First-principles data

formula & case & functional & remark & log10 of the forward rate constant in s⁻¹ (200 °C) & log10 of the forward rate constant in s⁻¹ (300 °C) & log10 of the forward rate constant in s⁻¹ (400 °C) \\
\hline
bond-breaking step RhCl(CO)2* → Rh(CO)2* + chlorine adatom on rhodium (211) with a preadsorbed CO density of 7.5 nm⁻² & A = 1.07 nm² & harmonic transition-state theory on r2SCAN+rVV10//rev-vdW-DF2 & the same calculation in rev-vdW-DF2 missed its lab check on clean surfaces' barriers; the slab's lower magnetic state isn't used; may be too fast, as any rise to the separated fragments isn't counted & 6.3 & 7.5 & 8.3 \\